First-principles data

Compound & Space group & Functional & Result \\
\hline
nitrogen dioxide (NO2) & P-1 & HSE06 & calculated smallest direct gap 2.77 eV \\
Ca4V3O7 & R-3 & HSE06 & calculated smallest direct gap 3.25 eV; density ρ 4.25 g/cm^3; energy above the lowest-energy combination of other phases 22 meV atom⁻¹ \\